interstitial O diffusion along the Σ3 (112)[1-10] symmetric tilt boundary of CsCl-type RuAl / r2SCAN (remark: not checked against measurements) / segregation energy of the defect from the RuAl lattice interior (negative = trapped at the boundary): -0.61 eV